DFT results

C11H12F2N4O3 (P2_1); r2SCAN + SOC; r2SCAN+SOC band gap: 3.54 eV
Hf6CN (P-31c); r²SCAN; V_zz at the Hf nucleus: -26.6 ×10²¹ V/m²; η_Q(Hf): 0.20; Hf quadrupolar coupling constant C_Q (absolute value): 2167 MHz; position of the highest-frequency peak in the hafnium NQR spectrum: 462 MHz; V_zz at the C nucleus: -0.13 ×10²¹ V/m²; η_Q(C): 0.00
YRhSb2 (P4/nmm); r²SCAN; DOS at the Fermi level: 0.54 per eV per atom
RhPt5B3 (C2/m); r²SCAN; DOS at the Fermi level: 0.23 per eV per atom